* ZrSc2Ru3P3 [Amm2]: GGA-PBE (remark: doubtful: the cell and its end members may not have kept one structure) mixing energy relative to ScRuP and ZrRuP in the P-62m structure 5.754 meV per atom